Computed values

monoclinic C6Cl4S4 (P21/c) by mBEEF (remark: doubtful: it includes the strain energy of another functional's geometry) -> formation energy 0.1 eV atom⁻¹
TaRe2S2Se4 (P3m1) by DFT (LDA) (remark: doubtful: it includes the strain energy of another functional's geometry) -> formation energy -0.5 eV atom⁻¹